Calculated properties

r2SCAN + SOC predicts that free carriers (electrons) in double perovskite AlCa2O6Ta has a thermopower S with 1e+18 carriers/cm³ at 600 K of -713 μV/K, a thermopower S with 1e+19 carriers/cm³ at 600 K of -516 μV/K, a thermopower S with 1e+20 carriers/cm³ at 600 K of -322 μV/K and a thermopower S with 1e+21 carriers/cm³ at 600 K of -151 μV/K.

r2SCAN + SOC gives holes in the valence band of yttrium oxyorthogermanate (Y2GeO5) (space group P21/c) a thermopower S with 1e+18 carriers/cm³ at 600 K of 763 μV/K, a thermopower S with 1e+19 carriers/cm³ at 600 K of 565 μV/K, a thermopower S with 1e+20 carriers/cm³ at 600 K of 366 μV/K and a thermopower S with 1e+21 carriers/cm³ at 600 K of 165 μV/K.